{"compound": "GaAlSe3", "space_group": "Cc", "system": "(010) surface, slab: large", "method": "the study of adsorption in HSE06 (starting from r²SCAN+rVV10's structures)", "adsorption energy E_ads of CO calculated with the HSE06 hybrid functional [eV]": -0.21}
{"compound": "monoclinic Cu2Zn3SiS6", "space_group": "C2, #5", "system": "(001) facet, slab: large", "method": "the study of adsorption in HSE06 (starting from r²SCAN's structures)", "adsorption energy E_ads of CO calculated with the HSE06 hybrid functional [eV]": -0.63}
{"compound": "AgMgInSe3", "space_group": "Cm", "system": "(010) surface", "method": "the study of adsorption in HSE06 (starting from r²SCAN+rVV10's structures)", "adsorption energy E_ads of CO calculated with the HSE06 hybrid functional [eV]": -0.38}
{"compound": "triclinic nickel vanadium oxide (NiV2O6)", "space_group": "P-1, #2", "system": "(010) facet", "method": "the study of adsorption in HSE06 (starting from r²SCAN's structures)", "adsorption energy E_ads of CO calculated with the HSE06 hybrid functional [eV]": -0.02}